Cl-modified Si(100) (10.2 Cl nm⁻² added to the bare p(2×2) buckled-dimer reconstruction), one impact of a neutral 25 eV Kr atom, incident along the normal, on a line that passes 1.55 Å from Cl 0.7 Å below the top and 1.81 Å from Cl 1.9 Å below the top, slab at 0 K | r²SCAN+rVV10 on r²SCAN geometries (remark: not checked against measurements; one trajectory, not a mean) | lasting energy change (of the relaxed slab and whatever left it, at rest, over the untouched slab and the free projectile) 3.01 eV